DFT results

- V_O–NH complex near the a-SiO2/a-InGaZnO4 interface (model 2), 0.5 Å into the amorphous InGaZnO4 from interface 2: HSE (remark: one site in one model; the defect moves or rebonds away from this site; a lower structure may be missing; not checked against measurements) passivation reaction energy (negative if exothermic) exchanging atoms with N2 molecules and H2 molecules (Fermi level at mid-gap of amorphous InGaZnO4) 1.42 eV, passivation reaction energy (negative if exothermic) from NH3, releasing H2 (Fermi level at mid-gap of amorphous InGaZnO4) 2.53 eV
- regular Si-Si bond with added NH near the interface of SiO2 on Si(001) (model 2), 1.9 Å into the Si from interface 1: HISS (remark: one site in one model; a lower structure may be missing; not checked against measurements) passivation reaction energy (negative if exothermic) exchanging atoms with N2 molecules and H2 molecules (Fermi level at mid-gap of Si) -2.08 eV, passivation reaction energy (negative if exothermic) from NH3, releasing H2 (Fermi level at mid-gap of Si) -0.85 eV
- a Si dangling bond (backed by two Ge and one O) with added NH2 near the interface of HfO2/SiO2 on Si0.75Ge0.25(001) strained to Si, 0.4 Å into the Si0.75Ge0.25 from interface 4, the lower (001) face of Si0.75Ge0.25 against SiO2: HISS (remark: one site in one model; the site was built around H, so may be tight; a lower structure may be missing; not checked against measurements) passivation reaction energy (negative if exothermic) exchanging atoms with N2 molecules and H2 molecules (Fermi level at mid-gap of Si0.75Ge0.25) -3.03 eV, passivation reaction energy (negative if exothermic) from NH3, releasing 1/2 H2 (Fermi level at mid-gap of Si0.75Ge0.25) -1.80 eV